Simulation summary

| crystal | space group | method | result |
|---|---|---|---|
| copper(II) telluride (CuTe) | F-43m | GGA-PBEsol | electron-phonon-coupling-weighted log-average phonon energy 6.3 meV; λ$_{L}$ (clean limit) 42 nm; ξ$_{clean}$ 559 nm; superconducting gap variation over the Fermi surface 34 %; product λ⟨ω²⟩ of EPC constant and mean square phonon frequency 77 meV² |
| YScB$_{4}$ | Pmmm | GGA-PBEsol | electron-phonon-coupling-weighted log-average phonon energy 45.3 meV; λ$_{L}$ (clean limit) 46 nm; ξ$_{clean}$ 2050 nm; product λ⟨ω²⟩ of EPC constant and mean square phonon frequency 1046 meV² |
| Mg2AlB6 | P6/mmm | r²SCAN | electron-phonon-coupling-weighted log-average phonon energy 63.7 meV; r2SCAN London penetration depth λ$_{L}$ in the clean limit 37 nm; ξ$_{0}$ (clean limit, r2SCAN) 477 nm; superconducting gap variation over the Fermi surface (r2SCAN) 419 %; electron–phonon coupling constant times mean square phonon energy in r2SCAN 2270 meV² |
| Ti2Ru | I4/mmm | GGA-PBEsol | electron-phonon-coupling-weighted log-average phonon energy 24.2 meV; λ$_{L}$ (clean limit) 50 nm; ξ$_{clean}$ 769 nm; product λ⟨ω²⟩ of EPC constant and mean square phonon frequency 279 meV² |
| Mg3Pd2Bi | P4/mmm | GGA-PBEsol | electron-phonon-coupling-weighted log-average phonon energy 7.2 meV; λ$_{L}$ (clean limit) 36 nm; ξ$_{clean}$ 2225 nm; product λ⟨ω²⟩ of EPC constant and mean square phonon frequency 76 meV² |
| TlB$_{6}$ | Pm-3m | GGA-PBEsol | electron-phonon-coupling-weighted log-average phonon energy 29.9 meV; λ$_{L}$ (clean limit) 53 nm; ξ$_{clean}$ 92 nm; superconducting gap variation over the Fermi surface 61 %; product λ⟨ω²⟩ of EPC constant and mean square phonon frequency 2160 meV² |
| LaIr3Ga2 | P6/mmm | GGA-PBEsol | electron-phonon-coupling-weighted log-average phonon energy 7.2 meV; λ$_{L}$ (clean limit) 57 nm; ξ$_{clean}$ 25 nm; superconducting gap variation over the Fermi surface 96 %; product λ⟨ω²⟩ of EPC constant and mean square phonon frequency 136 meV² |
| SrHg2 | Imma | GGA-PBEsol | electron-phonon-coupling-weighted log-average phonon energy 5.4 meV; λ$_{L}$ (clean limit) 65 nm; ξ$_{clean}$ 842 nm; product λ⟨ω²⟩ of EPC constant and mean square phonon frequency 27 meV² |
| Ti2CH | P3m1 | GGA-PBEsol | electron-phonon-coupling-weighted log-average phonon energy 37.3 meV; λ$_{L}$ (clean limit) 60 nm; ξ$_{clean}$ 1308 nm; product λ⟨ω²⟩ of EPC constant and mean square phonon frequency 1179 meV² |
| Ti$_{4}$Mo$_{3}$Zn | P4mm | GGA-PBEsol | electron-phonon-coupling-weighted log-average phonon energy 16.3 meV; λ$_{L}$ (clean limit) 65 nm; ξ$_{clean}$ 30 nm; superconducting gap variation over the Fermi surface 83 %; product λ⟨ω²⟩ of EPC constant and mean square phonon frequency 327 meV² |
| NiCuAl3 | P3m1 | GGA-PBEsol | electron-phonon-coupling-weighted log-average phonon energy 25.7 meV; product λ⟨ω²⟩ of EPC constant and mean square phonon frequency 130 meV² |
| Au$_{2}$TlPb$_{3}$ | P-4m2 | GGA-PBEsol | electron-phonon-coupling-weighted log-average phonon energy 5.0 meV; λ$_{L}$ (clean limit) 39 nm; ξ$_{clean}$ 314 nm; superconducting gap variation over the Fermi surface 9 %; product λ⟨ω²⟩ of EPC constant and mean square phonon frequency 35 meV² |
| ThCr2Si2-type YIr$_{2}$Si$_{2}$ | - | GGA-PBEsol | electron-phonon-coupling-weighted log-average phonon energy 20.2 meV; product λ⟨ω²⟩ of EPC constant and mean square phonon frequency 263 meV² |
| La$_{3}$Sn | Pm-3m | GGA-PBEsol | electron-phonon-coupling-weighted log-average phonon energy 8.0 meV; λ$_{L}$ (clean limit) 69 nm; ξ$_{clean}$ 26 nm; superconducting gap variation over the Fermi surface 16 %; product λ⟨ω²⟩ of EPC constant and mean square phonon frequency 96 meV² |
| Zr4Cu3 | P6/mmm | GGA-PBEsol | electron-phonon-coupling-weighted log-average phonon energy 8.5 meV; λ$_{L}$ (clean limit) 81 nm; ξ$_{clean}$ 6 nm; superconducting gap variation over the Fermi surface 47 %; product λ⟨ω²⟩ of EPC constant and mean square phonon frequency 283 meV² |
| LiPdH | P4/mmm | r²SCAN | electron-phonon-coupling-weighted log-average phonon energy 46.9 meV; electron–phonon coupling constant times mean square phonon energy in r2SCAN 1971 meV² |
| LaGeSi | I-4m2 | GGA-PBEsol | electron-phonon-coupling-weighted log-average phonon energy 12.8 meV; λ$_{L}$ (clean limit) 53 nm; ξ$_{clean}$ 116 nm; superconducting gap variation over the Fermi surface 37 %; product λ⟨ω²⟩ of EPC constant and mean square phonon frequency 282 meV² |
| SrAuAl | P2$_{1}$3 | GGA-PBEsol | electron-phonon-coupling-weighted log-average phonon energy 9.1 meV; product λ⟨ω²⟩ of EPC constant and mean square phonon frequency 50 meV² |
| LaY | R-3m | GGA-PBEsol | electron-phonon-coupling-weighted log-average phonon energy 9.0 meV; λ$_{L}$ (clean limit) 63 nm; ξ$_{clean}$ 110 nm; superconducting gap variation over the Fermi surface 43 %; product λ⟨ω²⟩ of EPC constant and mean square phonon frequency 72 meV² |
| Zr$_{3}$Sb | Pm-3n | GGA-PBEsol | electron-phonon-coupling-weighted log-average phonon energy 12.8 meV; λ$_{L}$ (clean limit) 71 nm; ξ$_{clean}$ 15 nm; superconducting gap variation over the Fermi surface 33 %; product λ⟨ω²⟩ of EPC constant and mean square phonon frequency 251 meV² |
| Lu$_{2}$RuIn | P4/mmm | GGA-PBEsol | electron-phonon-coupling-weighted log-average phonon energy 11.1 meV; product λ⟨ω²⟩ of EPC constant and mean square phonon frequency 39 meV² |
| Li3MgPb4 | Im-3m | GGA-PBEsol | electron-phonon-coupling-weighted log-average phonon energy 5.9 meV; λ$_{L}$ (clean limit) 32 nm; ξ$_{clean}$ 347 nm; superconducting gap variation over the Fermi surface 44 %; product λ⟨ω²⟩ of EPC constant and mean square phonon frequency 92 meV² |
| Ti$_{2}$Cd | I4/mmm | GGA-PBEsol | electron-phonon-coupling-weighted log-average phonon energy 22.6 meV; λ$_{L}$ (clean limit) 69 nm; ξ$_{clean}$ 809 nm; product λ⟨ω²⟩ of EPC constant and mean square phonon frequency 260 meV² |
| RhPo$_{2}$ | Pa-3 | GGA-PBEsol | electron-phonon-coupling-weighted log-average phonon energy 9.0 meV; λ$_{L}$ (clean limit) 64 nm; ξ$_{clean}$ 133 nm; superconducting gap variation over the Fermi surface 88 %; product λ⟨ω²⟩ of EPC constant and mean square phonon frequency 93 meV² |
| Ti2NbAs | P42/mmc | GGA-PBEsol | electron-phonon-coupling-weighted log-average phonon energy 17.5 meV; λ$_{L}$ (clean limit) 73 nm; ξ$_{clean}$ 9 nm; superconducting gap variation over the Fermi surface 43 %; product λ⟨ω²⟩ of EPC constant and mean square phonon frequency 479 meV²; superconducting thermodynamic critical field B$_{c}$ at T = 0 K 354 mT |
| L12 MgAg$_{3}$ | - | GGA-PBEsol | electron-phonon-coupling-weighted log-average phonon energy 13.0 meV; product λ⟨ω²⟩ of EPC constant and mean square phonon frequency 49 meV² |
| LiRh$_{6}$B$_{4}$ | P-6m2 | GGA-PBEsol | electron-phonon-coupling-weighted log-average phonon energy 22.1 meV; product λ⟨ω²⟩ of EPC constant and mean square phonon frequency 281 meV² |
| Hf2TcH | I-4m2 | GGA-PBEsol | electron-phonon-coupling-weighted log-average phonon energy 15.6 meV; λ$_{L}$ (clean limit) 70 nm; ξ$_{clean}$ 343 nm; product λ⟨ω²⟩ of EPC constant and mean square phonon frequency 361 meV²; superconducting thermodynamic critical field B$_{c}$ at T = 0 K 11 mT |
| pyrite-type platinum dibismuthide | Pa-3 | GGA-PBEsol | electron-phonon-coupling-weighted log-average phonon energy 8.4 meV; product λ⟨ω²⟩ of EPC constant and mean square phonon frequency 27 meV² |
| ordered LiGe$_{0.5}$Si$_{0.5}$ | P4/mmm | GGA-PBEsol | electron-phonon-coupling-weighted log-average phonon energy 21.3 meV; λ$_{L}$ (clean limit) 27 nm; ξ$_{clean}$ 293 nm; superconducting gap variation over the Fermi surface 54 %; product λ⟨ω²⟩ of EPC constant and mean square phonon frequency 384 meV² |
| ScNi2Si2 | I4/mmm | GGA-PBEsol | electron-phonon-coupling-weighted log-average phonon energy 22.0 meV; product λ⟨ω²⟩ of EPC constant and mean square phonon frequency 265 meV² |
| Sr$_{2}$C$_{6}$P | P-3m1 | GGA-PBEsol | electron-phonon-coupling-weighted log-average phonon energy 90.7 meV; product λ⟨ω²⟩ of EPC constant and mean square phonon frequency 5580 meV² |